Simulation summary

With PBEsol, we obtain for Si2C3 (R3m, no. 160) (at 3 GPa) a relative change in volume ΔV/V_0 of -1.650 %.
Calculations on 1T-hafnium(IV) selenide (P-3m1, no. 164) with LDA yield an atomic volume of 23.4 A^3/atom.